At the DFT-r2SCAN level, a (150)-oriented LaGeBi surface (space group Cmcm) shows a WF of 3.7 eV.
At the DFT-r2SCAN level, Y3GeN2 (space group P63/mmc) shows an elongation of the Wulff shape of 1.58, a particle flatness (Wulff model) of 1, a Wulff area ratio A_{hkl}/A_total for the dominant form of 53 %, a mean specific surface energy of the Wulff polyhedron of 1.317 J m-2, an energy of formation of a 5 nm nanocrystal of -1.335 eV/atom and a sphericity (Wulff construction) of 0.91.
At the r2SCAN, against HSE06's band edges level, a Co(Si) center in NiSi64 (space group R-3m) shows a donor ionisation energy (E_C − E_D) of 0.76 eV, an acceptor ionisation energy (E_A − E_V) of 0.66 eV, a deepest defect level measured from the nearest band edge of 0.24 eV, a defect emission peak energy of 0.55 eV and a classical capture barrier of 0.71 eV.
At the r2SCAN+U level, Ba3VO6 (space group Cmc21) shows a volumetric mass density of 4.69 g/cm3 and a decomposition energy (negative if stable) of 99 meV/atom.
At the DFT-PBEsol level, Ba7GeTa16O48 (space group P31m) shows a magnetic moment of 0.0 Bohr magnetons per atom.
According to DFT-r2SCAN, the (0001) surface of ScAgIn (space group P-62m) has a γ_surf of 1.2 J m-2.
According to DFT-r2SCAN, Pd4Zn (space group R-3m) has a formation enthalpy of -0.2 eV/atom.
According to r2SCAN+rVV10, stannite-type Ag2ZnSnS4 has a formation enthalpy of -0.5 eV/atom.
According to DFT-r2SCAN, a (100)-oriented CuZr3(P2O7)4 surface (space group P1) has a γ_surf of 0.7 J m-2.
At the r2SCAN+rVV10 level, CsSnS3 (space group P-1) shows an elongation of the Wulff shape of 1.11, a particle flatness (Wulff model) of 1.89, a Wulff area ratio A_{hkl}/A_total for the dominant form of 40 %, a mean specific surface energy of the Wulff polyhedron of 0.28 J m-2, an energy of formation of a 5 nm nanocrystal of -0.800 eV/atom and a sphericity (Wulff construction) of 0.83.
According to r2SCAN+rVV10, Ca4S3 (space group R-3m) has a bulk modulus of 48 GPa.
According to r2SCAN+rVV10, a (201)-oriented La3PtSn surface (space group Pnma) has a γ_surf of 1.0 J m-2.